First-principles data

formula & symmetry & case & theory & density of electronic states g(E) within roughly 0.4 eV on either side of the Fermi level [states/eV per atom] \\
\hline
GaZn$_{2}$Sc & P4/mmm & Pb atom occupying a Ga lattice site (PbGa), 1 in 8 & DFT (LDA) & 0.526 \\